Computed values

- monoclinic C2 Si1 Ti2 V2 (C2/m, No. 12): DFT (r2SCAN) crystallographic density Dx 4.467 g/cm^3, mean distance to the closest neighbouring atom 2.095 Å, unit-cell edge length a 12.22 Å, b lattice parameter 2.977 Å, lattice parameter c 5.278 Å, lattice angle β of the conventional cell 104.8 degrees